Q: What does r²SCAN give for the Hf-Ga-Al compound Hf₂GaAl (Amm2)?
A: The current spin polarization P (majority minus minority) is 0.00 %, the smallest principal value of the plasma frequency tensor is 3.83 eV, the largest plasma energy ħω_p along any direction is 6.77 eV, the resistivity scaling figure of merit ρ_0 × λ is 11.7 10⁻¹⁶ Ω m², the ρ_0λ along the optimal transport axis is 6.7 10⁻¹⁶ Ω m² and the highest ρλ among the transport axes is 20.8 10⁻¹⁶ Ω m².

Q: What does r²SCAN give for the Ta-Ni compound TaNi (Pmma)?
A: The current spin polarization P (majority minus minority) is 11 %, the smallest principal value of the plasma frequency tensor is 4.23 eV, the largest plasma energy ħω_p along any direction is 7.11 eV, the resistivity scaling figure of merit ρ_0 × λ is 8.5 10⁻¹⁶ Ω m², the ρ_0λ along the optimal transport axis is 5.4 10⁻¹⁶ Ω m² and the highest ρλ among the transport axes is 12.8 10⁻¹⁶ Ω m².

Task: estimate the r²SCAN result for the Ac-Al compound Ac₂Al₉ (Cmcm).
Answer: current spin polarization P (majority minus minority) 0.00 %, smallest principal value of the plasma frequency tensor 2.24 eV, largest plasma energy ħω_p along any direction 4.71 eV, resistivity scaling figure of merit ρ_0 × λ 20.7 10⁻¹⁶ Ω m², ρ_0λ along the optimal transport axis 14.9 10⁻¹⁶ Ω m² and highest ρλ among the transport axes 48.9 10⁻¹⁶ Ω m²

Q: What does r²SCAN give for B2 RuAl (Pm3̄m)?
A: The current spin polarization P (majority minus minority) is 0.00 %, the smallest principal value of the plasma frequency tensor is 8.03 eV, the largest plasma energy ħω_p along any direction is 8.03 eV, the resistivity scaling figure of merit ρ_0 × λ is 5.6 10⁻¹⁶ Ω m², the ρ_0λ along the optimal transport axis is 5.6 10⁻¹⁶ Ω m² and the highest ρλ among the transport axes is 5.6 10⁻¹⁶ Ω m².

Q: What does r²SCAN give for the Ta-Mn-Co compound Ta₂MnCo₃ (R3̄m)?
A: The current spin polarization P (majority minus minority) is -1 %, the smallest principal value of the plasma frequency tensor is 2.57 eV, the largest plasma energy ħω_p along any direction is 2.96 eV, the resistivity scaling figure of merit ρ_0 × λ is 13.6 10⁻¹⁶ Ω m², the ρ_0λ along the optimal transport axis is 12.5 10⁻¹⁶ Ω m² and the highest ρλ among the transport axes is 16.4 10⁻¹⁶ Ω m².

Q: What does r²SCAN give for the Ti-Ni-Cu compound TiNiCu₂ (I4/mmm)?
A: The current spin polarization P (majority minus minority) is 0.00 %, the smallest principal value of the plasma frequency tensor is 2.23 eV, the largest plasma energy ħω_p along any direction is 4.59 eV, the resistivity scaling figure of merit ρ_0 × λ is 12.7 10⁻¹⁶ Ω m², the ρ_0λ along the optimal transport axis is 9.3 10⁻¹⁶ Ω m² and the highest ρλ among the transport axes is 45.6 10⁻¹⁶ Ω m².

Q: What does r²SCAN give for the Hf-Ni-Pt compound HfNi₄Pt (F4̄3m)?
A: The current spin polarization P (majority minus minority) is -9 %, the smallest principal value of the plasma frequency tensor is 3.11 eV, the largest plasma energy ħω_p along any direction is 3.11 eV, the resistivity scaling figure of merit ρ_0 × λ is 15.4 10⁻¹⁶ Ω m², the ρ_0λ along the optimal transport axis is 15.4 10⁻¹⁶ Ω m² and the highest ρλ among the transport axes is 15.4 10⁻¹⁶ Ω m².

Q: What does r²SCAN give for the Co-Ru-Al compound CoRuAl₂ (Fm3̄m)?
A: The current spin polarization P (majority minus minority) is 0.00 %, the smallest principal value of the plasma frequency tensor is 5.21 eV, the largest plasma energy ħω_p along any direction is 5.21 eV, the resistivity scaling figure of merit ρ_0 × λ is 12.9 10⁻¹⁶ Ω m², the ρ_0λ along the optimal transport axis is 12.9 10⁻¹⁶ Ω m² and the highest ρλ among the transport axes is 12.9 10⁻¹⁶ Ω m².